r2SCAN+rVV10 run on α-cristobalite SiO2(101) with 4.9 single silanols per nm², band of the torsion of OH bonded to Hf (the higher in wavenumber of 2 such; one mode per cell) at the reacting site before the step O-HfCl(OH)2* + H2O → O-Hf(OH)3* + HCl (earlier: HfCl4 binds at O-H and loses Cl as HCl, then H2O replaces the grafted group's Cl with OH, releasing HCl (twice)), 1.6 nm² cell (remark: not checked against measurements; less sure, as it couples to atoms that were held) finished: out-of-plane IR intensity per cell = 13 km/mol